Calculations on Sc<sub>3</sub>BiSbTe (#13) (2 + 2 superlattice) with HSE yield a density of electronic states g(E) within roughly 0.4 eV on either side of the Fermi level of 0.329 states/eV per atom.
Calculations on Sr<sub>2</sub>Ag<sub>2</sub>Pd<sub>2</sub>ZnGe<sub>3</sub> (#115) (1 + 1 superlattice) with HSE03 yield a density of electronic states g(E) within roughly 0.4 eV on either side of the Fermi level of 0.393 states/eV per atom.
With LDA, we obtain for Ti<sub>4</sub>GeBCP (#156) (1 + 1 superlattice) a density of electronic states g(E) within roughly 0.4 eV on either side of the Fermi level of 0.496 states/eV per atom.
With r²SCAN, we obtain for ZrPdPtSiGe (#21) (1 + 1 superlattice) a density of electronic states g(E) within roughly 0.4 eV on either side of the Fermi level of 0.524 states/eV per atom.
With HSEsol, we obtain for HfFeIr<sub>2</sub>Co<sub>2</sub>AlGa (#6) (2 + 2 superlattice) a density of electronic states g(E) within roughly 0.4 eV on either side of the Fermi level of 0.148 states/eV per atom, a spin polarization ratio near the Fermi energy of 97.18 % and a largest on-site spin moment of 3.405 Bohr magnetons.
With LDA, we obtain for NbSeS (#156) (2 + 2 superlattice) a density of electronic states g(E) within roughly 0.4 eV on either side of the Fermi level of 0.546 states/eV per atom.
With PBEsol+SOC, we obtain for Ti<sub>6</sub>WIr<sub>5</sub> (#65) a density of electronic states g(E) within roughly 0.4 eV on either side of the Fermi level of 0.876 states/eV per atom.
Calculations on Ti2Co2SiGe (P21/m) (2 + 2 superlattice) with HSEsol yield a density of electronic states g(E) within roughly 0.4 eV on either side of the Fermi level of 0.457 states/eV per atom.
With GGA-PBEsol, we obtain for LaYIr<sub>2</sub>Zn (#47) (1 + 1 superlattice) a density of electronic states g(E) within roughly 0.4 eV on either side of the Fermi level of 0.604 states/eV per atom.
Calculations on NbMoCN (P-6m2) (4 + 4 superlattice) with r²SCAN yield a density of electronic states g(E) within roughly 0.4 eV on either side of the Fermi level of 0.491 states/eV per atom.
Calculations on Sn<sub>2</sub>MoWO<sub>8</sub> (#44) (1 + 1 superlattice) with revTPSS yield a density of electronic states g(E) within roughly 0.4 eV on either side of the Fermi level of 0.326 states/eV per atom, a spin polarization ratio near the Fermi energy of 22.86 % and a largest on-site spin moment of 2.179 Bohr magnetons.
With r²SCAN, we obtain for Ti<sub>2</sub>ON (#189) (1 + 1 superlattice) a density of electronic states g(E) within roughly 0.4 eV on either side of the Fermi level of 0.535 states/eV per atom.
Calculations on Ti<sub>10</sub>VCr (#189) (1 + 1 superlattice) with LDA yield a density of electronic states g(E) within roughly 0.4 eV on either side of the Fermi level of 1.579 states/eV per atom, a spin polarization ratio near the Fermi energy of 7.63 % and a largest on-site spin moment of 1.813 Bohr magnetons.
Calculations on V<sub>6</sub>PdPt (#115) (2 + 2 superlattice) with HSE yield a density of electronic states g(E) within roughly 0.4 eV on either side of the Fermi level of 0.819 states/eV per atom.
Calculations on HfTaW2Si2 (Fmm2) with r²SCAN yield a density of electronic states g(E) within roughly 0.4 eV on either side of the Fermi level of 0.623 states/eV per atom.
Calculations on YPtPdIn (#186) with TPSS yield a density of electronic states g(E) within roughly 0.4 eV on either side of the Fermi level of 0.534 states/eV per atom.